- gas-phase reaction Ga(OtBu)3 + H2S → Ga(OtBu)2(SH) + tBuOH: transition-state theory on PBE0-D3(BJ) (remark: not checked against measurements; the reactants first form a complex; the barrier from the reactants' complex may be much higher) log10 k_eff (s⁻¹) per molecule at 100 Pa co-reactant pressure and 200 °C 5.5, log10 k_eff (s⁻¹) per molecule at 100 Pa co-reactant pressure and 300 °C 4.9, log10 k_eff (s⁻¹) per molecule at 100 Pa co-reactant pressure and 400 °C 4.5
- gas-phase reaction Zr(MeCp)2Me(OMe) + HF → Zr(MeCp)2MeF + MeOH: transition-state theory on PBE0-D3(BJ) (remark: not checked against measurements; the reactants first form a complex; the barrier from the reactants' complex may be much higher) log10 k_eff (s⁻¹) per molecule at 100 Pa co-reactant pressure and 200 °C 5.1, log10 k_eff (s⁻¹) per molecule at 100 Pa co-reactant pressure and 300 °C 4.6, log10 k_eff (s⁻¹) per molecule at 100 Pa co-reactant pressure and 400 °C 4.2
- gas-phase reaction SiH3(NEt2) + H2O → SiH3(OH) + HNEt2: transition-state theory on ωB97M(2)//PBE0-D3(BJ) (remark: not checked against measurements; the barrier from the reactants' complex may be much higher) log10 k_eff (s⁻¹) per molecule at 100 Pa co-reactant pressure and 200 °C -6.1, log10 k_eff (s⁻¹) per molecule at 100 Pa co-reactant pressure and 300 °C -4.7, log10 k_eff (s⁻¹) per molecule at 100 Pa co-reactant pressure and 400 °C -3.7
- gas-phase reaction Sc(NMe2)3 + NH3 → Sc(NH2)(NMe2)2 + HNMe2: transition-state theory on CCSD(T)//PBE0-D3(BJ) (remark: not checked against measurements; the saddle lies below the separated products; the reactants first form a complex; the barrier from the reactants' complex may be much higher; at the collision or kT/h limit) log10 k_eff (s⁻¹) per molecule at 100 Pa co-reactant pressure and 400 °C 6.9
- the gas-phase reaction InCp + H2O → In(OH) + CpH: transition-state theory on ωB97M-V//PBE0-D3(BJ) (remark: not checked against measurements; the barrier from the reactants' complex may be much higher) log10 k_eff (s⁻¹) per molecule at 100 Pa co-reactant pressure and 200 °C -4.4, log10 k_eff (s⁻¹) per molecule at 100 Pa co-reactant pressure and 300 °C -3.1, log10 k_eff (s⁻¹) per molecule at 100 Pa co-reactant pressure and 400 °C -2.1
- gas-phase reaction Ga(acac)3 + HF → GaF(acac)2 + Hacac, acac: acetylacetonato: transition-state theory on r2SCAN-D4//PBE0-D3(BJ) (remark: not checked against measurements; the barrier from the reactants' complex may be much higher) log10 k_eff (s⁻¹) per molecule at 100 Pa co-reactant pressure and 200 °C -3.5, log10 k_eff (s⁻¹) per molecule at 100 Pa co-reactant pressure and 300 °C -2.4, log10 k_eff (s⁻¹) per molecule at 100 Pa co-reactant pressure and 400 °C -1.6
- gas-phase reaction Ga(NMe2)3 + H2O → Ga(NMe2)2(OH) + HNMe2: transition-state theory on CCSD(T)//PBE0-D3(BJ) (remark: not checked against measurements; the reactants first form a complex; the barrier from the reactants' complex may be much higher) log10 k_eff (s⁻¹) per molecule at 100 Pa co-reactant pressure and 200 °C 4.1, log10 k_eff (s⁻¹) per molecule at 100 Pa co-reactant pressure and 300 °C 3.8, log10 k_eff (s⁻¹) per molecule at 100 Pa co-reactant pressure and 400 °C 3.6
- gas-phase reaction La(OEt)3 + NH3 → La(NH2)(OEt)2 + EtOH: transition-state theory on PBE0-D3(BJ) (remark: not checked against measurements; the saddle lies below the separated products; the reactants first form a complex; the barrier from the reactants' complex may be much higher) log10 k_eff (s⁻¹) per molecule at 100 Pa co-reactant pressure and 200 °C -1.2, log10 k_eff (s⁻¹) per molecule at 100 Pa co-reactant pressure and 300 °C 0.5, log10 k_eff (s⁻¹) per molecule at 100 Pa co-reactant pressure and 400 °C 1.7
- gas-phase reaction V(NMe2)4 + HF → VF(NMe2)3 + HNMe2: transition-state theory on ωB97M(2)//PBE0-D3(BJ) (remark: not checked against measurements; the reactants first form a complex; the barrier from the reactants' complex may be much higher) log10 k_eff (s⁻¹) per molecule at 100 Pa co-reactant pressure and 200 °C 6.1, log10 k_eff (s⁻¹) per molecule at 100 Pa co-reactant pressure and 300 °C 5.5, log10 k_eff (s⁻¹) per molecule at 100 Pa co-reactant pressure and 400 °C 5.1
- gas-phase reaction Al(iPr)3 + NH3 → Al(iPr)2(NH2) + C3H8: transition-state theory on ωB97M-V//PBE0-D3(BJ) (remark: not checked against measurements; the barrier from the reactants' complex may be much higher) log10 k_eff (s⁻¹) per molecule at 100 Pa co-reactant pressure and 200 °C 1.0, log10 k_eff (s⁻¹) per molecule at 100 Pa co-reactant pressure and 300 °C 1.2, log10 k_eff (s⁻¹) per molecule at 100 Pa co-reactant pressure and 400 °C 1.3
- gas-phase reaction ZrCp(NMe2)3 + H2O → ZrCp(NMe2)2(OH) + HNMe2: transition-state theory on r2SCAN-D4//PBE0-D3(BJ) (remark: not checked against measurements; the reactants first form a complex; the barrier from the reactants' complex may be much higher) log10 k_eff (s⁻¹) per molecule at 100 Pa co-reactant pressure and 200 °C 2.8, log10 k_eff (s⁻¹) per molecule at 100 Pa co-reactant pressure and 300 °C 2.6, log10 k_eff (s⁻¹) per molecule at 100 Pa co-reactant pressure and 400 °C 2.5
- gas-phase reaction SiCl4 + H2O → SiCl3(OH) + HCl: transition-state theory on PBE0-D3(BJ) (remark: not checked against measurements; the barrier from the reactants' complex may be much higher) log10 k_eff (s⁻¹) per molecule at 100 Pa co-reactant pressure and 200 °C -6.1, log10 k_eff (s⁻¹) per molecule at 100 Pa co-reactant pressure and 300 °C -4.4, log10 k_eff (s⁻¹) per molecule at 100 Pa co-reactant pressure and 400 °C -3.3
- gas-phase reaction Ge(NEtMe)4 + NH3 → Ge(NH2)(NEtMe)3 + HNEtMe: transition-state theory on r2SCAN-D4//PBE0-D3(BJ) (remark: not checked against measurements; the barrier from the reactants' complex may be much higher) log10 k_eff (s⁻¹) per molecule at 100 Pa co-reactant pressure and 200 °C -10.8, log10 k_eff (s⁻¹) per molecule at 100 Pa co-reactant pressure and 300 °C -8.5, log10 k_eff (s⁻¹) per molecule at 100 Pa co-reactant pressure and 400 °C -6.8
- the gas-phase reaction AlH3 + HF → AlH2F + H2: transition-state theory on ωB97M(2)//PBE0-D3(BJ) (remark: not checked against measurements; the reactants first form a complex; the barrier from the reactants' complex may be much higher) log10 k_eff (s⁻¹) per molecule at 100 Pa co-reactant pressure and 300 °C 6.5, log10 k_eff (s⁻¹) per molecule at 100 Pa co-reactant pressure and 400 °C 6.1
- gas-phase reaction SiH3(NMe2) + NH3 → SiH2(NH2)(NMe2) + H2: transition-state theory on r2SCAN-D4//PBE0-D3(BJ) (remark: not checked against measurements; the barrier from the reactants' complex may be much higher) log10 k_eff (s⁻¹) per molecule at 100 Pa co-reactant pressure and 200 °C -12.5, log10 k_eff (s⁻¹) per molecule at 100 Pa co-reactant pressure and 300 °C -10.0, log10 k_eff (s⁻¹) per molecule at 100 Pa co-reactant pressure and 400 °C -8.2
- gas-phase reaction Sn(OiPr)4 + H2O → Sn(OH)(OiPr)3 + iPrOH: transition-state theory on PBE0-D3(BJ) (remark: not checked against measurements; the saddle lies below the separated products; the reactants first form a complex; the barrier from the reactants' complex may be much higher) log10 k_eff (s⁻¹) per molecule at 100 Pa co-reactant pressure and 200 °C 3.6, log10 k_eff (s⁻¹) per molecule at 100 Pa co-reactant pressure and 300 °C 3.5, log10 k_eff (s⁻¹) per molecule at 100 Pa co-reactant pressure and 400 °C 3.4
- gas-phase reaction VCp2 + H2O → VCp(OH) + CpH: transition-state theory on ωB97M(2)//PBE0-D3(BJ) (remark: not checked against measurements; the saddle lies below the separated products; the barrier from the reactants' complex may be much higher) log10 k_eff (s⁻¹) per molecule at 100 Pa co-reactant pressure and 200 °C -9.6, log10 k_eff (s⁻¹) per molecule at 100 Pa co-reactant pressure and 300 °C -7.2, log10 k_eff (s⁻¹) per molecule at 100 Pa co-reactant pressure and 400 °C -5.6
- gas-phase reaction Sn(tBu)(NMe2)3 + HF → SnF(NMe2)3 + isobutane: transition-state theory on CCSD(T)//PBE0-D3(BJ) (remark: not checked against measurements; the barrier from the reactants' complex may be much higher) log10 k_eff (s⁻¹) per molecule at 100 Pa co-reactant pressure and 200 °C -10.4, log10 k_eff (s⁻¹) per molecule at 100 Pa co-reactant pressure and 300 °C -8.1, log10 k_eff (s⁻¹) per molecule at 100 Pa co-reactant pressure and 400 °C -6.6
- gas-phase reaction RhF3 + H2 → RhHF2 + HF: transition-state theory on CCSD(T)//PBE0-D3(BJ) (remark: not checked against measurements; the program warned about an electronic state; oxidative addition wasn't searched) log10 k_eff (s⁻¹) per molecule at 100 Pa co-reactant pressure and 200 °C 6.4, log10 k_eff (s⁻¹) per molecule at 100 Pa co-reactant pressure and 300 °C 6.0, log10 k_eff (s⁻¹) per molecule at 100 Pa co-reactant pressure and 400 °C 5.7
- the gas-phase reaction TiMe4 + H2O → TiMe3(OH) + CH4: transition-state theory on ωB97M(2)//PBE0-D3(BJ) (remark: not checked against measurements; the barrier from the reactants' complex may be much higher) log10 k_eff (s⁻¹) per molecule at 100 Pa co-reactant pressure and 200 °C 1.1, log10 k_eff (s⁻¹) per molecule at 100 Pa co-reactant pressure and 300 °C 1.4, log10 k_eff (s⁻¹) per molecule at 100 Pa co-reactant pressure and 400 °C 1.7
- gas-phase reaction AsH3 + H2O → AsH2(OH) + H2: transition-state theory on ωB97M(2)//PBE0-D3(BJ) (remark: not checked against measurements; the barrier from the reactants' complex may be much higher) log10 k_eff (s⁻¹) per molecule at 100 Pa co-reactant pressure and 200 °C -24.8, log10 k_eff (s⁻¹) per molecule at 100 Pa co-reactant pressure and 300 °C -19.9, log10 k_eff (s⁻¹) per molecule at 100 Pa co-reactant pressure and 400 °C -16.4
- gas-phase reaction SiH3Me + NH3 → SiH2Me(NH2) + H2: transition-state theory on r2SCAN-D4//PBE0-D3(BJ) (remark: not checked against measurements; the barrier from the reactants' complex may be much higher) log10 k_eff (s⁻¹) per molecule at 100 Pa co-reactant pressure and 200 °C -13.9, log10 k_eff (s⁻¹) per molecule at 100 Pa co-reactant pressure and 300 °C -10.9, log10 k_eff (s⁻¹) per molecule at 100 Pa co-reactant pressure and 400 °C -8.7
- gas-phase reaction Hf(OEt)4 + H2S → Hf(OEt)3(SH) + EtOH: transition-state theory on ωB97M(2)//PBE0-D3(BJ) (remark: not checked against measurements; the saddle lies below the separated products; the barrier from the reactants' complex may be much higher) log10 k_eff (s⁻¹) per molecule at 100 Pa co-reactant pressure and 200 °C -0.5, log10 k_eff (s⁻¹) per molecule at 100 Pa co-reactant pressure and 300 °C -0.2, log10 k_eff (s⁻¹) per molecule at 100 Pa co-reactant pressure and 400 °C 0.0
- gas-phase reaction WO2Cl2 + H2O → WO2Cl(OH) + HCl: transition-state theory on ωB97M(2)//PBE0-D3(BJ) (remark: not checked against measurements; the barrier from the reactants' complex may be much higher) log10 k_eff (s⁻¹) per molecule at 100 Pa co-reactant pressure and 200 °C -2.0, log10 k_eff (s⁻¹) per molecule at 100 Pa co-reactant pressure and 300 °C -1.2, log10 k_eff (s⁻¹) per molecule at 100 Pa co-reactant pressure and 400 °C -0.6
- gas-phase reaction VBr4 + NH3 → VBr3(NH2) + HBr: transition-state theory on ωB97M(2)//ωB97M-V (remark: not checked against measurements; the barrier from the reactants' complex may be much higher) log10 k_eff (s⁻¹) per molecule at 100 Pa co-reactant pressure and 200 °C -6.4, log10 k_eff (s⁻¹) per molecule at 100 Pa co-reactant pressure and 300 °C -4.8, log10 k_eff (s⁻¹) per molecule at 100 Pa co-reactant pressure and 400 °C -3.6
- the gas-phase reaction Si3H8 + H2O → SiH2(SiH3)(OH) + SiH4: transition-state theory on ωB97M-V//PBE0-D3(BJ) (remark: not checked against measurements; the barrier from the reactants' complex may be much higher) log10 k_eff (s⁻¹) per molecule at 100 Pa co-reactant pressure and 200 °C -14.8, log10 k_eff (s⁻¹) per molecule at 100 Pa co-reactant pressure and 300 °C -11.7, log10 k_eff (s⁻¹) per molecule at 100 Pa co-reactant pressure and 400 °C -9.5
- gas-phase reaction AlH3(NMe3) + NH3 → AlH2(NH2)(NMe3) + H2: transition-state theory on PBE0-D3(BJ) (remark: not checked against measurements; the barrier from the reactants' complex may be much higher) log10 k_eff (s⁻¹) per molecule at 100 Pa co-reactant pressure and 200 °C -4.1, log10 k_eff (s⁻¹) per molecule at 100 Pa co-reactant pressure and 300 °C -2.9, log10 k_eff (s⁻¹) per molecule at 100 Pa co-reactant pressure and 400 °C -2.0
- gas-phase reaction SiEt4 + HF → SiEt3F + C2H6: transition-state theory on CCSD(T)//PBE0-D3(BJ) (remark: not checked against measurements; the barrier from the reactants' complex may be much higher) log10 k_eff (s⁻¹) per molecule at 100 Pa co-reactant pressure and 200 °C -14.8, log10 k_eff (s⁻¹) per molecule at 100 Pa co-reactant pressure and 300 °C -11.7, log10 k_eff (s⁻¹) per molecule at 100 Pa co-reactant pressure and 400 °C -9.5
- the gas-phase reaction Si(NCO)4 + HF → SiF(NCO)3 + HNCO: transition-state theory on CCSD(T)//PBE0-D3(BJ) (remark: not checked against measurements; the barrier from the reactants' complex may be much higher) log10 k_eff (s⁻¹) per molecule at 100 Pa co-reactant pressure and 200 °C -9.1, log10 k_eff (s⁻¹) per molecule at 100 Pa co-reactant pressure and 300 °C -7.1, log10 k_eff (s⁻¹) per molecule at 100 Pa co-reactant pressure and 400 °C -5.7
- gas-phase reaction SnCl4 + H2O → SnCl3(OH) + HCl: transition-state theory on CCSD(T)//PBE0-D3(BJ) (remark: not checked against measurements; the barrier from the reactants' complex may be much higher) log10 k_eff (s⁻¹) per molecule at 100 Pa co-reactant pressure and 200 °C -4.2, log10 k_eff (s⁻¹) per molecule at 100 Pa co-reactant pressure and 300 °C -2.9, log10 k_eff (s⁻¹) per molecule at 100 Pa co-reactant pressure and 400 °C -1.9
- gas-phase reaction Ga(iPr-amd)3 + H2O → Ga(OH)(iPr-amd)2 + HiPr-amd, iPr-amd: N,N'-diisopropylacetamidinato: transition-state theory on PBE0-D3(BJ) (remark: not checked against measurements; the barrier from the reactants' complex may be much higher) log10 k_eff (s⁻¹) per molecule at 100 Pa co-reactant pressure and 200 °C -1.7, log10 k_eff (s⁻¹) per molecule at 100 Pa co-reactant pressure and 300 °C -1.1, log10 k_eff (s⁻¹) per molecule at 100 Pa co-reactant pressure and 400 °C -0.7
- the gas-phase reaction Li(Me-amd) + H2O → Li(OH) + HMe-amd, Me-amd: N,N'-dimethylacetamidinato: transition-state theory on PBE0-D3(BJ) (remark: not checked against measurements; the saddle lies below the separated products; the reactants first form a complex; the barrier from the reactants' complex may be much higher) log10 k_eff (s⁻¹) per molecule at 100 Pa co-reactant pressure and 200 °C 3.0, log10 k_eff (s⁻¹) per molecule at 100 Pa co-reactant pressure and 300 °C 3.7, log10 k_eff (s⁻¹) per molecule at 100 Pa co-reactant pressure and 400 °C 4.3